First-principles data

reduced-density amorphous InGaZnO<sub>4</sub> (ρ = 5.53 g cm⁻³), Ga atom (bonded to 4 O; 3.15 Å from the defect) at an O vacancy (charge 0; the missing O was bonded to 2 In, 1 Ga and 1 Zn; nearest metals Ga at 1.4 Å, Zn at 1.6 Å, In at 2.5 Å, In at 2.9 Å and Ga at 3.1 Å) | HSE06 on r2SCAN geometries (remark: such values missed their lab check; a learned potential made the glass; the sign means little, as η is near 1) | NQCC C_Q for Ga-71: -26.6 MHz